Simulation summary

| Formula | Space group | Case | Method | Result |
|---|---|---|---|---|
| Hf<sub>2</sub>VS<sub>4</sub>Te<sub>2</sub> | P3m1 | - | vdW-DF-C09 | electronic DOS in a window of about ±0.2 eV centered on the Fermi energy 0.387 states/eV per atom; electron spin polarization in an energy window around E<sub>F</sub> 57.14 %; maximum site-projected spin moment 1.349 Bohr magnetons |
| Ru<sub>4</sub>CuAl<sub>5</sub> | P4/mmm | - | BLYP | electronic DOS in a window of about ±0.2 eV centered on the Fermi energy 0.595 states/eV per atom |
| CdIn2GeBi4 | I-42m | - | r2SCAN | electronic DOS in a window of about ±0.2 eV centered on the Fermi energy 0.066 states/eV per atom |
| CsCl-type cobalt monosilicide | - | +0.5% [111] uniaxial strain | r2SCAN | electronic DOS in a window of about ±0.2 eV centered on the Fermi energy 0.443 states/eV per atom; mean magnitude of the group velocity on the Fermi surface 2.825 10⁵ m/s; electron spin polarization in an energy window around E<sub>F</sub> -60.02 %; maximum site-projected spin moment 0.975 Bohr magnetons; elastic strain energy -1.384 meV/atom; axial stress under uniaxial loading (tensile positive) 1.303 GPa |